- rock salt GaN with Mg on 12.5% of the cation sites and compensating vacancies on 4.17% of the N sites, stress-free, one quasi-random Ga42Mg6N46 cell: LDA (remark: not checked against measurements) lattice constant a 4.211 Å
- CH(ads) layer on MoSi2(110) (tetragonal phase, Mo/Si-term.), 1.25 nm² cell: r²SCAN+rVV10//rev-vdW-DF2 (remark: not checked against measurements; the surface itself rearranges) mean formation energy per adsorbate (8.8 per nm², against CH4(g) and H2(g)) 1.59 eV
- the aqueous equilibrium [Zn(C2H8N2)(H2O)4]²⁺ + C2H8N2 ⇌ [Zn(C2H8N2)2(H2O)2]²⁺ + 2 H2O, ligand, in any protonation state: ethylenediamine: ωB97M-V/SMD//B3LYP-D4 with no outer waters (remark: this method missed its lab check; the method's mean absolute error on like measurements is 8.1 log units) log10 of the binding constant at 25 °C 9.8, standard Gibbs energy of reaction at 25 °C -56.1 kJ/mol
- wurtzite ZnO, Mg_Zn–Va_Zn, charge -1, spin 1/2, about Cs symmetry, nucleus: Zn with 4 O at 1.96 to 1.99 Å, 3.56 Å from the atom with the most spin, mean of 2 alike: HSE06 (remark: the isotropic part lacks core polarization) principal ⁶⁷Zn hyperfine value (smallest in size) -0.81 MHz, principal ⁶⁷Zn hyperfine value (middle in size) -1.02 MHz, principal ⁶⁷Zn hyperfine value (largest in size) -1.08 MHz
- non-crystalline InGaZnO4, O atom (bonded to 2 Ga and 1 Zn at 1.82 to 1.99 Å), defect-free, quenched sample 1: LAK on r²SCAN geometries (remark: such values missed their lab check; a learned potential made the glass) quadrupole coupling C_Q of ¹⁷O 4.95 MHz
- step NH2* + O* → NH* + OH* on the Si-terminated (111) facet of the C54 phase of TiSi2: harmonic transition-state theory on RPBE//rev-vdW-DF2 (remark: the surface itself rearranges) log10 of the forward rate constant in s⁻¹ (200 °C, per site at unit coverages) 1.8, log10 of the forward rate constant in s⁻¹ (300 °C, per site at unit coverages) 3.7, log10 of the forward rate constant in s⁻¹ (400 °C, per site at unit coverages) 5.0, log10 of the backward rate constant in s⁻¹ (300 °C, per site at unit coverages) 9.2
- (001)-oriented TiO2/GeO2 superlattice in the rutile structure, 3 and 3 cation planes in turn, stress-free, space group Amm2, the ideal rutile cell's axes a ≤ b: PBEsol (remark: not checked against measurements; the cell is polar, so this may be a frozen ferroelectric's response; undoped rutile TiO2 comes out much too soft) ionic polarization from formal charges 12.2 μC/cm²
- Ca-doped rocksalt AlN with 18.8% cation substitution and charge-compensating vacancies on 6.25% of the nitrogen sites, stress-free, one quasi-random Al39Ca9N45 cell: LDA (remark: not checked against measurements) lattice constant a 4.225 Å